Task: estimate the rev-vdW-DF2 result for the reaction RhCl(PF3)2* + Si* → Rh(PF3)2* + SiCl* on Rh(211) precovered with 4.5 Si per nm² (periodic surface cell of 1.78 square nanometres) (remark: this method missed its lab check on clean surfaces' barriers; a bond is so stretched that an adsorbate may be little more than its pieces; it may split as it lands).
Answer: activation energy relative to the separately adsorbed reactants 0.77 eV